DFT results

According to RPBE on rescaled r2SCAN geometries, the F–F complex, with each F sitting off-centre in its own Ru vacancy, in Ru (P63/mmc, #194) (96-site supercell, 2.22 Å apart, on lattice sites 2.65 Å apart, sharing no host neighbours, each F beside 2 Ru) (remark: the same calculation in r2SCAN missed its lab check on indium's pairs in Cu and Ag; may include binding to the vacancy beside F) has a binding energy (positive if they attract) of 1.464 eV. At the RPBE on rescaled r2SCAN geometries level, the Cl-O pair (Cl on Mo's site and interstitial O) in Mo (Im-3m) (108-site supercell) (remark: not checked against measurements; the interaction reaches far, so further shells and periodic images may matter) shows a binding energy (of the most stable configuration found, positive if they attract) of 1.817 eV. According to RPBE on rescaled r2SCAN geometries, the Mn-S complex formed by replacing two Cu atoms with one Mn and one S in Cu (Fm-3m, #225) (108-site supercell, 2.50 Å apart, on lattice sites 2.53 Å apart, sharing 4 host neighbours) (remark: the same calculation in r2SCAN missed its lab check on indium's pairs in Cu and Ag) has a binding energy (positive if they attract) of 0.114 eV.